According to mTASK, the (11-20) face of rhombohedral ordered AlP₀.₆As₀.₂Sb₀.₂ in R3m, #160 (6.0-Å-thick slab) has a theoretical band gap of 0.71 eV.
At the SevenNet-l3i5 (machine-learned potential) level, monoclinic SrMg₅Sn₂O in Cm, #8 shows a heat of formation of -0.67 eV per atom.
According to r²SCAN, Pb substituting for Zn in ZnTe in P6422 (1 in 12) has a theoretical maximum bandgap in the neighbourhood of the Fermi energy of 0.763 eV and a theoretical gap between the highest occupied and lowest unoccupied levels of 0.763 eV. As measured, undoped ZnTe (cubic, F-43m) has a band gap of 2.25 eV (300 K).
According to LDA, C15 TiCr₂ has an electronic DOS in a window of about ±0.4 eV centered on the Fermi energy of 0.696 states/eV per atom.
According to r²SCAN, a neutral Cu interstitial in La2Ir4CuGa3 in P-4m2 (30-atom cell) has a largest host-atom relaxation distance of 0.460 Å.
At the LDA level, a neutral La antisite on the Mg site (La_Mg) in tetragonal Mg₂LaSi₂ in I4/mmm, #139 (25-atom simulation cell) shows an electronic DOS in a window of about ±0.4 eV centered on the Fermi energy of 0.480 states/eV per atom.
At the MACE-MPA-0 (machine-learned potential) level, a neutral Al vacancy (V_Al) (next to 3 As and 3 P) in triclinic GaAl₆P₃As₄ in P-1, #2 (28-atom cell, μ_i = μ_i(pure element)) shows a formation energy E_f of 1.67 eV.
At the GGA-PBEsol level, monoclinic Na₂Pb₂S₃ in C2/m, #12 shows a Debye temperature derived from elastic moduli of 187.4 K.
According to PET-OMat-S (machine-learned potential), La substituting for Ca in CaGa4 in I4/mmm (1 in 9) has an energy of substitution of -0.69 eV.
At the MS1 level, orthorhombic Si₁₁C in Pmm2, #25 shows a theoretical gap between the highest occupied and lowest unoccupied levels of 0.000 eV.
According to HISS, the (010) face of orthorhombic SrLaAgSTe₂ in Cmcm, #63 (7.2-Å-thick slab) has a theoretical band gap of 2.16 eV.
According to HSE, Au substituting for Ni in Ba6NiCu in P-31c (1 in 4) has an energy of substitution of -1.55 eV.
According to WC, the (100) face of tetragonal BeHg₃S₄ in I-42m, #121 (14.0-Å-thick slab) has a VBM depth below vacuum of 6.26 eV.
At the PET-OMAD-S (machine-learned potential) level, monoclinic ScBi₃Se₆ in P2₁/m, #11 shows a softest optical mode frequency at q = 0 (negative if unstable) of 17.82 1/cm.
At the r2SCAN-L level, the (001) face of monoclinic LuVO₄ in P2/c, #13 (5.1-Å-thick slab) shows an EA of 4.42 eV.
At the PET-OMat-S (machine-learned potential) level, Sb at the As position (Sb_As) (4-fold site) in monoclinic YCuAs₂ in C2/m, #12 (1 of 16 replaced) (remark: doubtful: the cells may differ in a second way, such as a distortion that only some of them made, so their differences needn't come from the stated change) shows an energy of substitution of 0.77 eV.